Simulation summary

Pt2Ni2Cu2Al9 in P-3m1 | rev-vdW-DF2 | density of states within about 0.4 eV of the Fermi energy 0.216 states/eV per atom
Ta2Nb4MoC7 in R-3m, B atom occupying a C lattice site (site 2 of 4), 14.3% B doping | r2SCAN+SOC | density of states within about 0.4 eV of the Fermi energy 0.377 states/eV per atom
MgYIr4 in F-43m, neutral Y-on-Ir antisite, cell size N_atoms = 24 | sX-LDA | density of states within about 0.4 eV of the Fermi energy 0.549 states/eV per atom
PtPdSn4 in P4/mmm, Au atom occupying a Pt lattice site, sublattice concentration 1/4 | DFT-HSE06 | density of states within about 0.4 eV of the Fermi energy 0.320 states/eV per atom
TaTe2Se2 in Pma2 | PBEsol+SOC | density of states within about 0.4 eV of the Fermi energy 0.329 states/eV per atom
Ir2Al3 in P-3m1, neutral Al-on-Ir antisite, cell size N_atoms = 45 | optB88-vdW | density of states within about 0.4 eV of the Fermi energy 0.455 states/eV per atom
YWO4 in C2/c, Ti atom occupying an Y lattice site, sublattice concentration 1/4 | DFT-HSE06 | density of states within about 0.4 eV of the Fermi energy 0.007 states/eV per atom | net magnetic moment of the simulation cell (spin only) 3 μ_B | maximum spin magnetic moment on a single atom 0.850 μ_B
Ta2Si in I4/mcm, Ge atom occupying a Ta lattice site, sublattice concentration 1/16 | DFT-r2SCAN | density of states within about 0.4 eV of the Fermi energy 0.527 states/eV per atom
Pt2AuCu9 in P4/mmm, neutral Cu-on-Au antisite, cell size N_atoms = 48 | DFT-HSE06 | density of states within about 0.4 eV of the Fermi energy 0.201 states/eV per atom
Hf3TaAl2C2 in P3m1 | r2SCAN+SOC | density of states within about 0.4 eV of the Fermi energy 0.306 states/eV per atom
HfIrAl5 in P4/mmm, Nb atom occupying a Hf lattice site, sublattice concentration 1/4 | DFT (LDA) | density of states within about 0.4 eV of the Fermi energy 0.381 states/eV per atom
La2Pd3CuAl4 in P-4m2 | rev-vdW-DF2 | density of states within about 0.4 eV of the Fermi energy 0.736 states/eV per atom